First-principles data

crystal & symmetry & theory & result \\
\hline
devitrite (Na$_2$Ca$_3$Si$_6$O$_{16}$) & - & r2SCAN + SOC & valence-band spin splitting 0.00 meV; k-linear spin-splitting coefficient of the valence band 0.00 eV Å; conduction-band spin splitting Δ$_c$ 0.00 meV; spin-splitting parameter α of the conduction band 0.00 eV Å \\
CaIrGa$_4$ & Pmma, No. 51 & r2SCAN & volume 18.3 Å^3/atom \\
Sr$_3$P$_6$O$_6$N$_8$ & P$\bar{3}$, No. 147 & r2SCAN & pressure coefficient of the band gap dE_g/dP 44.2 meV/GPa; computed band-gap deformation potential dE_g/d ln V -4.10 eV; computed volume deformation potential of the minimum direct band gap -4.10 eV; K 92.7 GPa \\
LaZn2AlSi & Imm2 & r2SCAN & optical reflectivity R at 450 nm 56 %; optical reflectivity R at 550 nm 52 %; optical reflectivity R at 633 nm 54 %; optical reflectivity R at 650 nm 54 % \\
LiCuMnCl6 & P42nm & r2SCAN+U shifted to the HSE06 gap & static refractive index n(0) 2.11; high-frequency dielectric constant ε$_∞$ 4.46; RI at 589 nm 2.77; Δn (long-wavelength limit) 0.213; birefringence at 589 nm 0.469; threshold energy for direct absorption of 1 per micrometer 2.24 eV \\
FrCu$_3$O$_2$ & P$\bar{3}$m1, No. 164 & r2SCAN & principal EFG component V$_{zz}$ at the O site 0.76 ×10²¹ V/m²; EFG asymmetry parameter η at the O site 0.00; size of the O NMR quadrupolar coupling C$_Q$ 0.471 MHz; highest NQR transition frequency for O 0.141 MHz \\
Ca$_2$NiIr & R3m, No. 160 & r2SCAN+rVV10 & ΔE$_f$ -0.22 eV/atom \\
ordered MgSn$_{0.5}$Si$_{0.5}$P$_2$ & I$\bar{4}$, No. 82 & r2SCAN & electron effective mass m$_n$* (density of states) 0.96 mₑ; effective density of states in the conduction band at 300 K 2.4e+19 cm^-3; energy of the next conduction band above the lowest one 0.16 eV; hole effective mass 0.76 mₑ; density-of-states mass m$_d$* for holes 1.4 mₑ; effective density of states for holes at T = 300 K 4.4e+19 cm^-3 \\
K$_2$ErIO$_6$ & R$\bar{3}$m, No. 166 & r2SCAN & in-plane (ab) electron effective mass 1.1 mₑ; effective electron mass in the c direction 0.60 mₑ \\
Au$_7$P$_{10}$I & P$\bar{3}$1m, No. 162 & r2SCAN + SOC & valence-band spin splitting 0.00 meV; k-linear spin-splitting coefficient of the valence band 0.00 eV Å; conduction-band spin splitting Δ$_c$ 0.00 meV; spin-splitting parameter α of the conduction band 0.00 eV Å \\
K3Np(PO4)2 & P21/m & HSE06 & computed min. direct gap 3.95 eV \\
BaSr$_4$Al$_5$Sn & P$\bar{6}$m2, No. 187 & r2SCAN & volume-specific absorption cross-section σ$_{abs}$/V of a small sphere in H₂O (400–700 nm) 17 μm²/μm³; volume-specific absorption cross-section σ$_{abs}$/V of a small sphere in H₂O (700–1350 nm) 5.3 μm²/μm³ \\